Computed values

Formula; Case; Theory; Remark; Result
clean (111) surface of copper; "tetrakis(dimethylamido)hafnium adsorbed on a full inhibitor layer of butyl(dimethylamino)dimethylsilane (bound by SiMe2(nBu)(NMe2) → SiC8H20N* + ½ H2; 1.3 per nm²), less one molecule per cell,, in-plane cell area 1.48 nm², pressure of the gas 10 Pa"; transition-state theory on optB88-vdW//r2SCAN+rVV10; "not checked against measurements; with estimated vibrations"; lg θeq for molecular adsorption at 250 °C, with no reactions considered -5.9
clean (0001) surface of ruthenium; "TiCl4 adsorbed on a full inhibitor layer of butanethiol (bound by BuSH → C4H9S* + ½ H2; 5.7 per nm²), in-plane cell area 1.57 nm², pressure of the gas 10 Pa"; transition-state theory on rev-vdW-DF2//r2SCAN+rVV10; "not checked against measurements; with estimated vibrations"; lg θeq for molecular adsorption at 250 °C, with no reactions considered -7.4
clean TiN(100); "H2 adsorbed on a full inhibitor layer of aniline (bound by aniline → C6H6N* + ½ H2; 4.5 per nm²), in-plane cell area 1.78 nm², pressure of the gas 10 Pa"; transition-state theory on optB88-vdW//r2SCAN+rVV10; r2SCAN+rVV10 missed its lab check on layers' densities and losses; lg θeq for molecular adsorption at 250 °C, with no reactions considered -8.4
methylated amorphous SiO₂ with 2.8 Si-CH₃/nm² and 1.4 OH/nm² (model of SiOCH); WF6 adsorbed, in-plane cell area 1.45 nm², pressure of the gas 10 Pa; transition-state theory on rev-vdW-DF2//r2SCAN+rVV10; "not checked against measurements; one patch of a glass that a learned potential made; the slab may have a lower form"; lg θeq for molecular adsorption at 250 °C, with no reactions considered -8.9
amorphous HfO₂ with 6.7×10¹⁴ OH/cm²; "methoxo(methyl)bis(methylcyclopentadienyl)hafnium adsorbed on a full inhibitor layer of bis(dimethylamino)dimethylsilane (bound by SiMe2(NMe2)2 + H* → SiC4H12N* + C2H7N; 1.7 per nm²), in-plane cell area 1.19 nm², pressure of the gas 10 Pa"; transition-state theory on optB88-vdW//r2SCAN+rVV10; "not checked against measurements; one patch of a glass that a learned potential made; with estimated vibrations"; lg θeq for molecular adsorption at 250 °C, with no reactions considered -6.4
amorphous Al2O3 with 7.2 OH per nm²; (cyclopentadienyl)indium adsorbed, 1.11 nm² cell, gas at 10 Pa; transition-state theory on rev-vdW-DF2//r2SCAN+rVV10; "not checked against measurements; one patch of a glass that a learned potential made; the adsorbed molecule has a nearly broken bond; the slab has a lower form"; lg θeq for molecular adsorption at 250 °C, with no reactions considered -5.1
a-Si₃N₄ surface bearing 4.3 NH₂ groups and 4.3 NH groups per nm²; "RuO4 adsorbed on a full inhibitor layer of acetylacetone (enol) (bound by Hacac + NH2* → C5H7O2* + NH3; 3.4 per nm²), in-plane cell area 1.16 nm², pressure of the gas 10 Pa"; transition-state theory on HSE06-D3(BJ)//r2SCAN+rVV10; "not checked against measurements; one patch of a glass that a learned potential made; the slab has a lower form; with estimated vibrations"; lg θeq for molecular adsorption at 250 °C, with no reactions considered -8.3
clean (110) surface of tungsten; "MoF6 adsorbed on a full inhibitor layer of 3-hexyne (bound by hexyne → C6H9* + ½ H2; 3.4 per nm²), in-plane cell area 1.48 nm², pressure of the gas 10 Pa"; transition-state theory on r2SCAN+rVV10; "not checked against measurements; each molecule is taken to wait as the bound ion; the adsorbed precursor is ionized, so this holds only at about one per cell; with estimated vibrations"; lg θeq for molecular adsorption at 400 °C, with no reactions considered -2.3
bare Pt(111); "tetrakis(dimethylamido)hafnium adsorbed on a full inhibitor layer of (dimethylamino)trimethylsilane (bound by SiMe3(NMe2) → SiC5H14N* + ½ H2; 1.8 per nm²), 1.67 nm² cell, gas at 10 Pa"; transition-state theory on optB88-vdW//r2SCAN+rVV10; "not checked against measurements; with estimated vibrations"; lg θeq for molecular adsorption at 250 °C, with no reactions considered -7.0
bare TiSi₂(001) in the C54 phase; "tetrakis(dimethylamido)hafnium adsorbed on a full inhibitor layer of (dimethylamino)trimethylsilane (bound by SiMe3(NMe2) → SiC3H9* + C2H6N*; 1.3 per nm²), less one molecule per cell,, in-plane cell area 1.57 nm², pressure of the gas 10 Pa"; transition-state theory on r2SCAN+rVV10; "not checked against measurements; the inhibitors move aside, over an unknown barrier; the slab has a lower form; with estimated vibrations"; lg θeq for molecular adsorption at 250 °C, with no reactions considered 0.0
Si(100)-(2×1), with one Cl on each dimer atom; Si2H6 adsorbed, 1.18 nm² cell, gas at 10 Pa; transition-state theory on rev-vdW-DF2//r2SCAN+rVV10; "not checked against measurements; a lower, reacted state exists"; lg θeq for molecular adsorption at 250 °C, with no reactions considered -9.2
amorphous TiO₂ with 4.1×10¹⁴ OH/cm²; "tetrakis(dimethylamido)titanium adsorbed on a full inhibitor layer of (dimethylamino)trimethylsilane (bound by SiMe3(NMe2) + H* → SiC3H9* + C2H7N; 3.4 per nm²), in-plane cell area 1.46 nm², pressure of the gas 10 Pa"; transition-state theory on r2SCAN+rVV10; "not checked against measurements; one patch of a glass that a learned potential made; with estimated vibrations"; lg θeq for molecular adsorption at 250 °C, with no reactions considered -9.7
clean germanium (100) surface with p(2×2) ordering of buckled dimers; methylsilane adsorbed, in-plane cell area 1.28 nm², pressure of the gas 10 Pa; transition-state theory on optB88-vdW//r2SCAN+rVV10; not checked against measurements; lg θeq for molecular adsorption at 250 °C, with no reactions considered -7.2
clean (110) surface of molybdenum; "HfCl4 adsorbed on a full inhibitor layer of ethanol (bound by EtOH → C2H5O* + ½ H2; 5.9 per nm²), in-plane cell area 1.54 nm², pressure of the gas 10 Pa"; transition-state theory on rev-vdW-DF2//r2SCAN+rVV10; "not checked against measurements; with estimated vibrations"; lg θeq for molecular adsorption at 250 °C, with no reactions considered -9.7
amorphous Ta₂O₅ with 4.7×10¹⁴ OH/cm²; MoOF4 adsorbed, in-plane cell area 1.27 nm², pressure of the gas 10 Pa; transition-state theory on optB88-vdW//r2SCAN+rVV10; "not checked against measurements; includes a surface proton's move; one patch of a glass that a learned potential made; the slab has a lower form"; lg θeq for molecular adsorption at 250 °C, with no reactions considered 0.0
AlN(0001) with a mixed 3:1 NH₂:NH₃ termination, one group on every top Al atom; tetrakis(tert-butoxo)hafnium adsorbed, in-plane cell area 1.00 nm², pressure of the gas 10 Pa; transition-state theory on HSE06-D3(BJ)//r2SCAN+rVV10; "not checked against measurements; crowded by its periodic images; the polar slab has an unscreened field"; lg θeq for molecular adsorption at 250 °C, with no reactions considered -5.0